Calculated properties

[PET-OMat-S (machine-learned potential)] PbSnTa₆ in Pm-3, #200 (remark: doubtful: the cell is unstable against strain in DFT): bulk modulus = 169 GPa
[GFN1-xTB (tight binding)] In7P5As2 in R3m: bulk modulus = 63 GPa
[PET-OMAD-S (machine-learned potential)] Al5InP5As in R3: bulk modulus = 77 GPa
[DFT-PBE] scandium aluminate in R3c, #161: bulk modulus = 179 GPa; vs experiment: ScAlO3 (orthorhombic perovskite, Pnma): bulk modulus = 218 GPa (298 K)
[SevenNet-0 (machine-learned potential)] AlGaInLuO₆ in Cm, #8: bulk modulus = 108 GPa
[DFT-PBEsol] PtPdS₂ in Pmm2, #25: bulk modulus = 130 GPa
[DFT-PBEsol] CoCu3 in Pm-3m: bulk modulus = 176 GPa
[MACE-MPA-0 (machine-learned potential)] NiPt₃Si₄ in Pm, #6: bulk modulus = 179 GPa
[PET-OMAD-S (machine-learned potential)] AlGa₂InSb₂As₂ in Cm, #8: bulk modulus = 53 GPa
[PET-OMAD-S (machine-learned potential)] Zn2SeTe in P3m1: bulk modulus = 55 GPa
[SevenNet-0 (machine-learned potential)] Cu₂CoS₄ in Imma, #74: bulk modulus = 100 GPa
[PET-OMAD-S (machine-learned potential)] Nb₂Hf in P-3m1, #164: bulk modulus = 123 GPa
[PET-OMat-S (machine-learned potential)] AlMo₂N₃ in R32, #155: bulk modulus = 297 GPa
[DFT-r2SCAN] Mg4AsBrCl4 in Amm2: bulk modulus = 35 GPa
[DFT-PBEsol] NiRuSi₂ in Pmn2₁, #31: bulk modulus = 213 GPa
[DFT-PBEsol] SnCuAg in I4/mmm, #139: bulk modulus = 89 GPa
[SevenNet-l3i5 (machine-learned potential)] KCsS₃ in Cmc2₁, #36: bulk modulus = 11 GPa
[PET-OMat-S+D3(BJ) (machine-learned potential)] Zn₁₀S₆Te₃Se in P1, #1: bulk modulus = 64 GPa
[PET-OMat-S (machine-learned potential)] ZnPdSr₂Si₆ in Cm, #8: bulk modulus = 73 GPa
[PET-OMat-S (machine-learned potential)] AuCoFe₂ in Pmmm, #47: bulk modulus = 119 GPa
[GFN1-xTB (tight binding)] InGa3Al3P7 in Cm: bulk modulus = 71 GPa
[DFT-PBEsol] ordered Sn₀.₇₅Si₀.₂₅C in P-43m, #215: bulk modulus = 154 GPa
[PET-OMat-S (machine-learned potential)] Ga₆PN₅ in P31m, #157: bulk modulus = 142 GPa
[SevenNet-l3i5 (machine-learned potential)] ordered Ga₀.₅Al₀.₅Sb in Pmc2₁, #26: bulk modulus = 39 GPa
[PET-OMAD-S (machine-learned potential)] germanium: bulk modulus = 63 GPa; vs experiment: bulk modulus = 77 GPa (diamond structure, single crystal)
[DFT (LDA)] Zn₂NiMn in P4/mmm, #123: bulk modulus = 157 GPa
[DFT-PBE] LaY2BiSe4 in P4/mmm: bulk modulus = 66 GPa
[PET-OMat-S+D3(BJ) (machine-learned potential)] Cd₆SeSTe₄ in P3, #143: bulk modulus = 44 GPa
[DFT-PBEsol] ordered Sc₀.₂₅Al₀.₇₅N in Pm-3m, #221: bulk modulus = 242 GPa
[DFT-r2SCAN] Ga₆P₃Sb₂As in C2, #5: bulk modulus = 71 GPa
[SevenNet-l3i5 (machine-learned potential)] Ta3Hf2MnSb2 in Pm: bulk modulus = 154 GPa
[PET-OMAD-S (machine-learned potential)] WTaHf₆C₈ in I4/mmm, #139: bulk modulus = 252 GPa